Calculations on cubic Zn$_{6}$Fe (No. 225) with PBEsol+DMFT yield a computed E$_{g}$ of 0.00 eV.
Calculations on C14H26NiO6 (P-1) with rVV10 yield a ΔH$_{f}$ of -0.42 eV/atom.
Calculations on tetragonal Zn$_{2}$Pt$_{2}$La (No. 139) with DFT (r2SCAN) yield a cell volume per atom of 19.4 Å³/atom.
With optB88-vdW, we obtain for tetragonal Al$_{11}$Ti$_{5}$ (No. 99) a DOS within ~0.4 eV of E$_{F}$ of 0.473 states/eV per atom.